[r2SCAN] rhombohedral LiSbTe2 in R-3m: electronic permittivity = 17.23
[r2SCAN+rVV10] vacancy-ordered double perovskite Cs2ZrBr6 in Fm-3m: density = 4.43 g/cm³, energy above competing phases = -99 meV/atom, cohesive energy = 3.75 eV/atom